Task: estimate the r²SCAN result for gallium vanadate in P2/c, #13.
Answer: calculated band gap 1.80 eV

Q: What does GGA-PBEsol give for ordered HfTe0.75Se0.25 in C2, #5?
A: The lowest Γ-point phonon frequency excluding acoustic modes (imaginary reported as negative) is 73.35 cm^-1.

Q: What does r²SCAN give for Sc3In2Al2N7 in R-3m, #166 (biaxial ε∥ = -2%, (0001) plane)?
A: The strain-induced change in total energy is 14.60 meV/atom and the mean in-plane normal stress in the tension-positive convention is -11.17 GPa.

Q: What does r²SCAN give for ordered In0.6Al0.4As0.6Sb0.4 in R3m, #160 (biaxial ε∥ = -1.5%, (10-10) plane)?
A: The lowest Γ-point phonon frequency excluding acoustic modes (imaginary reported as negative) is 28.10 cm^-1.